Calculated properties

monoclinic hafnium oxide, N_i–Ti_Hf center, charge +2, spin 1/2, about C1 symmetry, nucleus: Hf with 7 O at 2.03 to 2.43 Å, 3.23 Å from the atom with the most spin by r²SCAN on HSE06 geometries → net spin on the atom (in its Voronoi cell) 0.009 electrons
zinc-blende GaP [F-43m], Mg on Ga's site next to a vacancy of P, charge -1, spin 1/2, about Cs symmetry, nucleus: Ga with 3 P at 2.38 to 2.46 Å, 3.62 Å from the atom with the most spin, mean of 2 alike by DD-PBE0 on HSE06 geometries → net spin on the atom (in its Voronoi cell) 0.062 electrons